We ran DFT-PBEsol on the band of the O-H stretch of weakly hydrogen-bonded OH bonded to Si (the highest in wavenumber of 3 such; one mode per cell) at the reacting site after the step Hf-O-H* + TiCl4 → Hf-O-TiCl3* + HCl (earlier: HfCl4 binds at O-H and loses Cl as HCl, then H2O replaces the grafted group's Cl with OH, releasing HCl (three times)) on low-cristobalite SiO2(101) (single-silanol coverage: 4.9 nm⁻²) (1.6 nm² cell) (remark: not checked against measurements; the product may have lower forms) and found that its infrared intensity per cell for polarization perpendicular to the surface is 13 km/mol.